Computed values

nickel, (001) slab, 19.3 Å film / EAM (force field) / surface formation energy: 1.9 J/m^2 [measured: Ni (Fm-3m): mean surface energy = 2.28 J/m² (solid-vapor surface)]
zirconium monosulfide (P4/nmm), (110) slab, 10.2 Å film / RPBE (remark: doubtful: it includes the strain energy of another functional's geometry) / surface formation energy: 0.5 J/m^2
La2Ni2I (P-6m2), (11-20) surface, 6.1 Å film / GGA-PBEsol / surface formation energy: 1.0 J/m^2
chromium disilicide (I4/mmm), (110) slab, 8.6 Å film / r²SCAN (remark: doubtful: it includes the strain energy of another functional's geometry) / surface formation energy: 2.2 J/m^2
FeO (P42/mmc), (101) surface, 9.7 Å film / revPBE (remark: not the ground state; doubtful: it includes the strain energy of another functional's geometry) / surface formation energy: 0.5 J/m^2
gold, (111) slab, 21.2 Å film / GGA-PBEsol / surface formation energy: 1.0 J/m^2 [measured: Au (Fm-3m): mean surface energy = 1.35 J/m² (solid-vapor)]
TiHfCN (R3m), (11-20) surface, 6.3 Å film / r2SCAN+SOC (remark: doubtful: it includes the strain energy of another functional's geometry) / surface formation energy: 3.3 J/m^2
Cu1 O4 Sr2 (I4/mmm), (001) slab, 18.6 Å film / GGA-PBE / surface formation energy: 0.5 J/m^2
Ga2 In1 Mn3 Ni6 (P3̄m1), (101̄0) slab, 10.8 Å film / r²SCAN (remark: doubtful: it includes the strain energy of another functional's geometry) / surface formation energy: 1.8 J/m^2
rutile stannic oxide, (001) slab, 9.7 Å film / PET-OMAD-S (machine-learned potential) / surface formation energy: 1.9 J/m^2
AgAl (P-6m2), (11-20) surface, 8.9 Å film / PET-MAD-S 1.6 (machine-learned potential) / surface formation energy: 1.0 J/m^2
Ga1 In1 N2 (Pmc2₁), (010) slab, 11.7 Å film / SevenNet-0 (machine-learned potential) / surface formation energy: 1.2 J/m^2